Simulation summary

r2SCAN run on Sr₃DyRhO₆ (R-3c) finished: rms displacement along one axis at 0 K (Sr) = 0.038 Å, rms displacement along one axis at 0 K (Dy) = 0.029 Å, rms displacement along one axis at 0 K (Rh) = 0.030 Å, rms displacement along one axis at 0 K (O) = 0.057 Å